When ordered PbZr0.5Hf0.5O3 (Fm-3m) (in the unit cell of Pb2ZrTiO6) is calculated with PBEsol, the harmonic average of the effective mass of holes over crystal directions is 0.417 m0.

We ran PW91 on hcp silver (P63/mmc) (relaxed from hcp) and found that its electronic density of states near the Fermi level (within about 0.2 eV) is 0.282 states/eV per atom, its mean Fermi velocity ⟨vF⟩ is 13.53 10⁵ m/s and its energy relative to fcc is 4.47 meV per atom.